formula & symmetry & system & theory & remark & result \\
\hline
adsorbate-free W (110) facet & - & Si atom (bonded to 4 Cl) of intact adsorbed SiCl4, adsorbate coverage of 0.88 per nm² & PBEsol ΔSCF on r2SCAN+rVV10 geometries & not checked against measurements; at best metastable, as a reacted form is lower & shift in Si 2p3/2 core ionisation energy (binding energy plus adsorbate-free surface work function) relative to silicon attached to 4 Cl in SiCl$_{4}$ gas -2.09 eV \\
rhombohedral CaSi$_{2}$ & R-3m & calcium vacancy defect next to nitrogen at an interstitial site (Vac$_{Ca}$–N$_{i}$), in a hole beside the vacant site & PBEsol + defect scattering theory & not checked against measurements; less reliable, as a host atom has left its site; probably only metastable against splitting into two defects & direction-averaged residual resistivity per atomic percent in the dilute limit 53.0 μΩ cm per at.% \\